Computed values

amorphous-phase InGaZnO₄, O atom (neighbours Zn at 2.06 Å (which has 4 O), In at 2.11 Å (5 O), In at 2.15 Å (5 O), In at 2.24 Å (6 O); 2.32 Å from the defect) at an O vacancy (charge +2; the missing O was bonded to 2 In, 1 Ga and 1 Zn; nearest metals In at 2.3 Å, In at 2.3 Å, Zn at 2.5 Å, Ga at 2.9 Å and Ga at 3.2 Å) / LAK with a full core hole on r2SCAN geometries (remark: such values missed their lab check; a learned potential made the glass) / shift of the onset of the O K-edge absorption (relative to the same atom without the defect): -0.22 eV / shift of the centroid of the O K-edge absorption (relative to the same atom without the defect): -0.36 eV
loss of one B atom from adsorbed BBB to the surface, forming B2* and B*, on Si-terminated MoSi₂(112) in the tetragonal phase / r2SCAN+rVV10//rev-vdW-DF2 (remark: the same calculation in rev-vdW-DF2 missed its lab check; the saddle has no imaginary mode on a rigid slab; the surface itself rearranges; the barrier may be too low, as DFT didn't follow the whole path) / activation barrier from the adsorbed reactant: 1.08 eV